According to DD-PBE0 on HSE06 geometries, a technetium-for-hafnium substitution in monoclinic hafnium dioxide [P21/c] (charge +2, spin 1/2, about C1 symmetry, nucleus: O with 1 Tc at 1.98 Å and 2 Hf at 2.10 to 2.12 Å, 1.98 Å from the atom with the most spin) has an isotropic part of the ¹⁷O hyperfine tensor of -0.14 MHz, an axial component of the ¹⁷O hyperfine tensor, (A∥ − A_iso)/2 of -4.78 MHz, a ¹⁷O NQCC of -5.27 MHz and a ∫(ρ↑ − ρ↓) dV over the atom's Voronoi cell of 0.013 electrons.